1. reaction Cu(P(CH3)3)(Cp)* → Cu(Cp)* + P(CH3)3* on Al-terminated θ-CuAl2(001) precovered with 6.6 CH3 per nm², 1.83 nm² cell: harmonic transition-state theory on RPBE//rev-vdW-DF2 (remark: the surface itself rearranges; the layer rearranges into a higher form than its reference, and a lower one may exist; may be too fast, as any rise to the separated fragments isn't counted; the reactant is unbound in this method, so this means little) log10 of the forward rate constant in s⁻¹ (200 °C) -14.7, log10 of the forward rate constant in s⁻¹ (300 °C) -10.1, log10 of the forward rate constant in s⁻¹ (400 °C) -6.9
2. the reaction (CH3)2NNH2* → CH3N(CH2)NH2* + H* on Mo(110) precovered with 8.0 Cl per nm², 1.12 nm² cell: harmonic transition-state theory on rev-vdW-DF2 (remark: this method missed its lab check on clean surfaces' barriers; the layer rearranges into a higher form than its reference, and a lower one may exist; the barrier may be too high, as the path starts above the reactants' lowest state; may be too fast, as any rise to the separated fragments isn't counted) log10 of the forward rate constant in s⁻¹ (200 °C) 2.0, log10 of the forward rate constant in s⁻¹ (300 °C) 3.6, log10 of the forward rate constant in s⁻¹ (400 °C) 4.8
3. dissociation of adsorbed Mo(C₆H₆)₂ into adsorbed Mo(C₆H₆) and C₆H₆ on the Si-terminated (112) surface of tetragonal MoSi₂ carrying 4.8 H atoms per nm², 1.65 nm² cell: harmonic transition-state theory on optB88-vdW//rev-vdW-DF2 (remark: the same calculation in rev-vdW-DF2 missed its lab check on clean surfaces' barriers; the path may rise further; only an estimate, as no saddle converged; may be too fast, as any rise to the separated fragments isn't counted) log10 of the forward rate constant in s⁻¹ (200 °C) -7.4, log10 of the forward rate constant in s⁻¹ (300 °C) -4.0, log10 of the forward rate constant in s⁻¹ (400 °C) -1.5, log10 of the reaction probability per collision from the gas (300 °C, if the layer doesn't block it) -10.2
4. RuCl₄(ads) → RuCl₃(ads) + Cl(ads) on Ru(0001) at a H precoverage of 11.8 nm⁻², 1.02 nm² cell: harmonic transition-state theory on optB88-vdW//rev-vdW-DF2 (remark: the same calculation in rev-vdW-DF2 missed its lab check on clean surfaces' barriers; may be too fast, as any rise to the separated fragments isn't counted) log10 of the forward rate constant in s⁻¹ (200 °C) 10.2, log10 of the forward rate constant in s⁻¹ (300 °C) 10.7, log10 of the forward rate constant in s⁻¹ (400 °C) 11.1, log10 of the reaction probability per collision from the gas (300 °C, if the layer doesn't block it) 0.0